DFT results

* Zn5Ag2Ni (I4/mmm, tetragonal): r²SCAN 400–700 nm absorption cross section per volume of a sphere in water in the small-particle limit 17 μm²/μm³, 700–1350 nm absorption cross section per volume of a sphere in water in the small-particle limit 3.9 μm²/μm³
* AlCuPt3 (Cmcm, orthorhombic): r²SCAN 400–700 nm absorption cross section per volume of a sphere in water in the small-particle limit 19 μm²/μm³, 700–1350 nm absorption cross section per volume of a sphere in water in the small-particle limit 4.6 μm²/μm³
* CuCaP2 (Cmcm, orthorhombic): r²SCAN 400–700 nm absorption cross section per volume of a sphere in water in the small-particle limit 20 μm²/μm³, 700–1350 nm absorption cross section per volume of a sphere in water in the small-particle limit 4.7 μm²/μm³
* Ga3PtPd2Mg3 (P-62m, hexagonal): r²SCAN 400–700 nm absorption cross section per volume of a sphere in water in the small-particle limit 17 μm²/μm³, 700–1350 nm absorption cross section per volume of a sphere in water in the small-particle limit 2.6 μm²/μm³